{"formula": "Si monovacancy on the mixed Mo–Si termination of C11b MoSi₂(110)", "case": "ideal cut", "xc": "RPBE + transition-state theory with r2SCAN vibrations", "remark": "the same calculation in r2SCAN missed its lab check on pure metals' adatoms; this ideal face wouldn't be stable in equilibrium; may not be converged with the cell's size", "log₁₀ δD (surface mass transport, cm³/s, 100 °C, across [1̄10], stoichiometric)": -31.7, "log₁₀ δD (surface mass transport, cm³/s, 300 °C, across [1̄10], stoichiometric)": -24.3, "log₁₀ δD (surface mass transport, cm³/s, 400 °C, across [1̄10], stoichiometric)": -22.2}